[r2SCAN] TaO₂ (space group I4₁/a) (remark: without LO-TO splitting): highest-frequency Γ mode without LO–TO splitting = 790 cm-1
[r²SCAN+D3(BJ)] ScO2 (space group C2/m), -2.4% biaxial strain in the (001) plane: effective mass of electrons = 1.46 mₑ
[r2SCAN] Cr7Ga (space group I4/mmm) (remark: doubtful; without LO-TO splitting): highest-frequency Γ mode without LO–TO splitting = 298 cm-1
[HSE06] Co3Sn4 (space group R-3m): computed band gap E_g = 0.0 eV
[r2SCAN] CaCu₂Te₂ (space group P3̄m1): computed band gap E_g = 1.3 eV
[PET-MAD-S 1.6 (machine-learned potential)] Ba₄AsTe₃ (space group Pm3̄m), constrained to the Ba₄AsSe₃ lattice: bulk modulus = 54 GPa
[PBEsol] BaZrV₂O₈ (space group P3̄m1): effective mass of electrons = 1.07 mₑ
[SevenNet-0 (machine-learned potential)] OsTlBr₆ (space group R3̄m), ε_[112̄0] = +1.5%, uniaxial: V/N = 36 Å³ per atom